An In atom (neighbours O at 2.09, 2.10, 2.14, 2.23, 2.26 and 2.51 Å; nearest metal Ga at 2.99 Å; 2.77 Å from the defect) at interstitial H (charge +1; as a hydroxyl; nearest metals Ga at 2.3 Å, Zn at 2.5 Å, Zn at 2.7 Å, In at 2.8 Å and In at 3.5 Å) in a-InGaZnO₄ cooled at a rate of 270 × 10¹² K/s was studied in DFT-r2SCAN (remark: not checked against measurements; a learned potential made the glass; includes a lasting rearrangement of the glass; without the cell's charged background, about 0.2 eV higher per unit of positive charge; with the core hole its sign may differ), where its initial-state contribution to the In 1s binding energy shift from the average over In atoms in the defect-free film equals 0.00 eV and its initial-state ΔBE(In 1s) vs. the same atom without the defect equals 0.37 eV.